Simulation summary

compound & symmetry & system & theory & remark & result \\
\hline
reaction of the [Bi(C₆H₄O₂)(H₂O)₃]⁺ cation with the C₆H₄O₂²⁻ dianion in water to produce [Bi(C₆H₄O₂)₂(H₂O)]⁻ plus 2 H₂O & - & ligand, in any protonation state: catecholate & ωB97M-V/SMD//B3LYP-D4 with 12 explicit outer waters & this method missed its lab check; the method's mean absolute error on like measurements is 2.5 log units & lg K for complex formation at 25 °C 15.8; standard reaction free energy ΔG° at 25 °C -90.4 kJ mol⁻¹ \\
Cl-for-OH exchanged (6.9 nm⁻²) reconstructed amorphous InGaZnO₄ with OH & - & recoil ejection of ZnCl from the surface, 13.2 eV recoil along the outward surface normal applied to ZnCl as a unit, bridging ligands included, 3 Zn-O, 1 Zn-Cl and 2 Cl-Zn surface bonds, Zn 1.70 Å beneath the topmost atom, 1.16 nm² supercell, T = 0 K, single MD trajectory & r2SCAN molecular dynamics & a learned potential made the glass & ZnCl restoring force (t = 87.88 fs) 2.20 eV/Å; ZnCl restoring force (t = 104.1 fs) 2.17 eV/Å; ZnCl restoring force (t = 122.69 fs) 1.91 eV/Å; ZnCl restoring force (t = 147.45 fs) 1.79 eV/Å; ZnCl restoring force (t = 174.27 fs) 0.88 eV/Å; ZnCl restoring force (t = 208.25 fs) 0.32 eV/Å \\
aqueous H₂O₂ etch step on an oxidized Ge nitride surface (cluster GeF₃-NH₂, Ge-N bond broken, O-O bond kept) & - & 1 M etchant, 3 more waters treated explicitly, associative channel & PBE0-D3(BJ)/SMD//B3LYP-D4 & this method missed its lab check; in ωB97M-V/SMD it lies below a neighboring minimum, so is no barrier from that side & ΔG(separated reactants → H-transfer TS3) at 25 °C -6.3 kJ mol⁻¹ \\
first transition state in the aqueous cleavage of the W-N bond of WO₂(OH)-NHWO₂OH (a cluster model of the oxidised surface of a nitride of W) by H₃PO₄ & - & 3 further explicit waters, etchant at 1 mol/L, a path on which the metal first binds the new group; at this point: W-O forms and H transfer & ωB97M-V/SMD//B3LYP-D4 & - & Wiberg index of the scissile W–N bond to the leaving group 0.45; IAO-derived charge of the tungsten center 2.06 e; leaving N atom charge (IAO) -0.95 e; Wiberg index for the partially formed W-O bond 0.08 \\
cubic AlAs & F4̄3m, No. 216 & Be_Al at the Al core of the perfect 60° dislocation, Burgers vector 1/2⟨110⟩, line along ⟨110⟩, glide plane (111), core structure: glide set, with a 5/7 ring and a single period, one defect per 16.1 Å of line & HSE06 on r2SCAN geometries & not checked against measurements & ground-state charge of the core-segregated defect with E_F at the middle of the band gap -1 e; stable q (bulk site, E_F − E_V = E_g/2) -1 e \\
tetragonal Al₂AsSb & P4̄m2, No. 115 & Co_Al defect, alloy with ordered site occupancies & r2SCAN+rVV10 & - & QTAIM charge of the Co atom with the defect in the 0 charge state 0.38 e; QTAIM charge of the Co atom with the defect in the -1 charge state 0.44 e \\
amorphous In-Ga-Zn oxide (In:Ga:Zn = 2:1:1) & - & O atom (bonded to 2 In, 1 Ga and 1 Zn; 3.87 Å from the defect) at an O vacancy with one H 2.1 Å away (charge -1; as H on metal; the missing O was bonded to 2 In and 1 Ga; the metals nearest to the vacant site are Ga at 1.5 Å, In at 1.7 Å, In at 2.3 Å, Ga at 3.8 Å and In at 3.9 Å) & HSE06 on r2SCAN geometries & such values missed their lab check; a learned potential made the glass; metals trap two of the electrons, and in HSE06 such forms are almost never as stable as charge +1 & ¹⁷O quadrupolar coupling constant C_Q 2.27 MHz \\
clean (101̄0) surface of AlN & - & O atom (bonded to C; one of 2 alike) of intact adsorbed W(CO)6, adsorbed at an areal density of 1.08/nm² & PBEsol ΔSCF on r2SCAN+rVV10 geometries & its lab check passed, but had no case like this; at best metastable, as a reacted form is lower; a bond of the surface opens & O 1s core ionization energy (relative to the vacuum level of the surface with no adsorbate, calibrated using one experimental peak) 537.07 eV \\
cubic AlPt & P2₁3, No. 198 & free-standing (100) nanofilm (thickness 0.73 nm), 6 atomic planes, top and bottom Al/Pt-terminated and truncated 0.92 Å above the next Al/Pt plane, ordered N adatoms on the top face at a coverage of 4.2 nm⁻², 300 K, in-plane transport along the better-conducting <100> axis & RPBE on rescaled r2SCAN geometries & not checked against measurements & ballistic conductance normalised to width 3.42 G₀/nm; area-normalized ballistic conductance 0.358 ×10¹⁵ S/m²; ballistic G/A as a fraction of the bulk value 1.54; (σ/τ)/(σ/τ)_bulk at equal constant τ 1.34; ballistic conductance normalised by that of the bare film for the same transport direction 0.747 \\
Sn substituting for Ti in amorphous Ti₄₇N₃₃O₂₀ & - & mean across local environments, one per site & RPBE on r2SCAN geometries & not checked against measurements; a learned potential made the glass; some hops don't start from their lowest state; sites were chosen for an easy hop of the host's atom & E_m (hop into adjacent Ti vacancy) 0.56 eV \\
the reaction N2O* → N2* + O* on Ru(0001) precovered with 1.9 (MeCp) per nm² & - & 1.59 nm² cell & rev-vdW-DF2 & - & N-O bond length in the transition state (breaking bond) 1.69 Å; magnitude of the TS imaginary frequency with the slab atoms held fixed 439 1/cm; Bader charge on the adsorbate in the transition state (net) -1.32 e; ZPVE correction to the forward barrier height -0.03 eV \\
Zn2SnO4 & P4122 & Li on Zn's site, on the 4a site with 6 O neighbours at a mean 2.12 Å & DD-RSH-CAM & - & shortest Li–O bond length, q = +1 1.94 Å; Li displacement from the ideal lattice site, charge state +1 0.29 Å; shortest Li–O bond length, q = 0 1.92 Å; Li displacement from the ideal lattice site, charge state 0 0.32 Å; shortest Li–O bond length, q = -1 2.05 Å; Li displacement from the ideal lattice site, charge state -1 0.04 Å \\
additional Cl atom in a-Ir₄₅Ta₅₅ & - & average over structural realizations, tunnelling omitted & PBEsol + harmonic transition-state theory on rescaled r2SCAN geometries and vibrations & not checked against measurements; the glass itself settled at a site, which makes this unsure; a most stable site has a host atom moved to another place, and a lower one may have been missed; an unconverged hop may be higher; a site's energy may be too low, if the glass itself settled; for H in metallic glasses such barriers are mostly above the measured ones; a learned potential made the glass; may be off by several orders of magnitude & log₁₀ D (D in m²/s) at 25 °C -49.2; log₁₀ D (D in m²/s) at 100 °C -40.7; log₁₀ D (D in m²/s) at 400 °C -25.6 \\
the reaction CH3CH2I* → CH3CHI* + H* on Mo(110) precovered with 1.7 C6H6 per nm² & - & 1.75 nm² cell & RPBE//rev-vdW-DF2 & the clean surface's value is doubtful; only an estimate, as no saddle converged; a reactant or product has no intact minimum; the clean surface's cell may differ in width; further bonds break past the saddle & ΔΔE_TS (covered − clean, each vs. gas phase) 0.30 eV \\
HfO₂:Sr (Pca2₁, 6.25% cation-site substitution, 3.12% of O sites vacant for charge balance) & - & polar-phase (111) in-plane lattice, ε_∥ = +2%, this phase in its lowest-energy epitaxial orientation, single quasirandom Hf₃₀Sr₂O₆₂ supercell & r2SCAN+rVV10 & not checked against measurements; the polar phase is strongly distorted; the best-oriented polar phase is strongly distorted & energy referenced to the polar Pca21 film 0.0 meV per formula unit \\
bare bixbyite In2O3(111) & - & C atom (bonded to 3 H and N; 1.5 Å above the adsorbate-free surface's top heavy atom; one of 2 alike) of intact adsorbed Hf(NEtMe)4, coverage 0.56 per nm² & PBEsol ΔSCF on r2SCAN+rVV10 geometries & not checked against measurements & core-level C 1s binding-energy shift relative to C bonded to 3 H and N in gaseous Hf(NEtMe)4, a mean over 4 such atoms 0.14 eV \\